When NiTlCsBr4 [P2_1/m] is calculated with r2SCAN+U+rVV10, the closest Ni–Br contact distance is 2.38 Å, the closest Tl–Br contact distance is 3.33 Å and the closest Cs–Br contact distance is 3.56 Å.
We ran r2SCAN on YbZnIn [P63/mmc] and found that its EFG Vzz (Zn) is 6.00 ×10²¹ V/m², its quadrupole asymmetry parameter for zinc is 0.00, its magnitude of the Zn quadrupole coupling constant is 17.7 MHz, its highest ν_NQR(Zn) is 5.31 MHz, its EFG Vzz (In) is 15.7 ×10²¹ V/m² and its quadrupole asymmetry parameter for indium is 0.00.
We ran r2SCAN on Sn4Ag4Nd3 [Immm] and found that its Nd 5d contribution to N(EF) in states per eV per Nd atom is 0.37, its Ag 4d contribution to N(EF) in states per eV per Ag atom is 0.038, its Sn 5s contribution to N(EF) in states per eV per Sn atom is 0.012 and its Sn 5p contribution to N(EF) in states per eV per Sn atom is 0.19.
When Al2GaZn9 [P4/mmm] is calculated with r2SCAN (remark: elastically unstable), the ρ_calc is 6.60 g/cm3.